Calculated properties

With LAK on r2SCAN geometries, we obtain for an O atom (bonded to 2 In and 1 Zn; 2.98 Å from the defect) at an O vacancy holding one H (charge -1; as H on metal; the missing O was bonded to 3 In; nearest metals In at 1.7 Å, In at 2.3 Å, In at 2.5 Å, In at 3.0 Å and In at 3.0 Å) in amorphous In-Zn oxide (In:Zn = 2:1) (remark: such values missed their lab check; a learned potential made the glass; the structure isn't a minimum in HSE06; it may ionize in a larger cell; metals trap two of the electrons, and in HSE06 such forms are almost never as stable as charge +1) an oxygen-17 quadrupolar coupling C_Q of 4.23 MHz. Calculations on an O atom (bonded to 1 In, 1 Ga and 1 Zn; 3.28 Å from the defect) at an O vacancy holding two H (charge 0; as two H on metals; the missing O was bonded to 2 In, 1 Ga and 1 Zn; nearest metals In at 2.0 Å, Ga at 2.3 Å, Zn at 2.6 Å, In at 2.6 Å and Zn at 3.5 Å) in low-density non-crystalline InGaZnO4 (mass density 4.75 g/cm³) with HSE06 on r2SCAN geometries (remark: such values missed their lab check; a learned potential made the glass; includes a lasting rearrangement of the glass) yield an oxygen-17 quadrupolar coupling C_Q of 5.92 MHz. With r2SCAN with semicore states, we obtain for an O atom (bonded to 3 In and 1 Zn at 1.97 to 2.29 Å) in a-InZnO (In:Zn = 5:1) (defect-free, quenched sample 5) (remark: such values missed their lab check; a learned potential made the glass) an oxygen-17 quadrupolar coupling C_Q of 0.93 MHz. With HSE06 on r2SCAN geometries, we obtain for an O atom (bonded to 2 In and 1 Ga; 2.77 Å from the defect) at an O vacancy (charge +2; the missing O was bonded to 3 In and 1 Ga; nearest metals In at 2.4 Å, Ga at 2.5 Å, In at 2.5 Å, In at 2.6 Å and Ga at 3.3 Å) in a-InGaO (In:Ga = 2:1) (remark: such values missed their lab check; a learned potential made the glass; includes a lasting rearrangement of the glass) an oxygen-17 quadrupolar coupling C_Q of 4.12 MHz. With LAK on r2SCAN geometries, we obtain for an O atom (bonded to 3 Ga; 2.80 Å from the defect) at an O vacancy holding two H (charge 0; as two H on metals; the missing O was bonded to 3 Ga and 1 Zn; nearest metals Ga at 1.7 Å, Ga at 2.0 Å, Ga at 2.4 Å, Zn at 2.7 Å and Ga at 3.5 Å) in amorphous In-Ga-Zn oxide (In:Ga:Zn = 1:4:1) (remark: such values missed their lab check; a learned potential made the glass) an oxygen-17 quadrupolar coupling C_Q of 2.96 MHz. Calculations on an O atom (bonded to 2 In and 1 Zn; 2.97 Å from the defect) at an O vacancy (charge +2; the missing O was bonded to 1 In and 3 Zn; nearest metals Zn at 2.5 Å, In at 2.8 Å, Zn at 2.9 Å, Zn at 3.0 Å and Zn at 3.1 Å) in a-InZnO (In:Zn = 1:2) with DFT (r2SCAN) (remark: such values missed their lab check; a learned potential made the glass) yield an oxygen-17 quadrupolar coupling C_Q of 3.84 MHz and an EFG asymmetry parameter η of 0.59. Calculations on an O atom (bonded to 2 In and 1 Ga; 3.57 Å from the defect) at an O vacancy (charge +2; the missing O was bonded to 2 In and 1 Ga; nearest metals Ga at 2.1 Å, In at 2.4 Å, In at 2.4 Å, In at 3.5 Å and Ga at 3.7 Å) in amorphous 3:2:1 indium-gallium-zinc oxide with DFT (r2SCAN) (remark: such values missed their lab check; a learned potential made the glass) yield an oxygen-17 quadrupolar coupling C_Q of 2.96 MHz and an EFG asymmetry parameter η of 0.79. Calculations on an O atom (bonded to 3 In and 2 Zn; 3.33 Å from the defect) at an O vacancy holding two H (charge 0; as two H on metals; the missing O was bonded to 3 In; nearest metals In at 1.9 Å, In at 2.3 Å, In at 2.4 Å, Zn at 3.2 Å and Zn at 3.3 Å) in a-InZnO (In:Zn = 1:1) with HSE06 on r2SCAN geometries (remark: such values missed their lab check; a learned potential made the glass; includes a lasting rearrangement of the glass; the sign means little, as η is near 1) yield an oxygen-17 quadrupolar coupling C_Q of 0.81 MHz. With LAK on r2SCAN geometries, we obtain for an O atom (bonded to 1 Ga and 2 Zn; 3.43 Å from the defect) at interstitial H (charge -1; as H on metal; nearest metals Zn at 1.7 Å, Zn at 1.7 Å, Zn at 3.1 Å, Zn at 3.1 Å and Zn at 3.3 Å) in amorphous 1:3:6 indium-gallium-zinc oxide (remark: such values missed their lab check; a learned potential made the glass; usually not the lowest form at this charge) an oxygen-17 quadrupolar coupling C_Q of 4.80 MHz. Calculations on an O atom (bonded to 2 Ga and 1 Zn; 3.68 Å from the defect) at interstitial H (charge +1; as a hydroxyl; nearest metals Ga at 2.4 Å, Ga at 2.4 Å, Zn at 2.5 Å, Zn at 2.6 Å and Zn at 2.9 Å) in a-GaZnO (Ga:Zn = 1:1) with DFT (r2SCAN) (remark: such values missed their lab check; a learned potential made the glass) yield an oxygen-17 quadrupolar coupling C_Q of 5.57 MHz and an EFG asymmetry parameter η of 0.56. Calculations on an O atom (bonded to 2 Ga and 1 Zn; 2.74 Å from the defect) at an O vacancy (charge 0; the missing O was bonded to 3 Ga; nearest metals Ga at 1.4 Å, Ga at 1.6 Å, Ga at 2.0 Å, Zn at 3.4 Å and Ga at 3.5 Å) in amorphous Ga-Zn oxide (Ga:Zn = 2:1) with HSE06 on r2SCAN geometries (remark: such values missed their lab check; a learned potential made the glass) yield an oxygen-17 quadrupolar coupling C_Q of 5.08 MHz. With HSE06 on r2SCAN geometries, we obtain for an O atom (bonded to 2 In and 2 Zn; 3.81 Å from the defect) at interstitial H (charge +1; as a hydroxyl; nearest metals In at 2.4 Å, Zn at 2.6 Å, In at 2.6 Å, In at 2.9 Å and Ga at 3.0 Å) in amorphous 3:1:1 indium-gallium-zinc oxide (remark: such values missed their lab check; a learned potential made the glass) an oxygen-17 quadrupolar coupling C_Q of 3.29 MHz.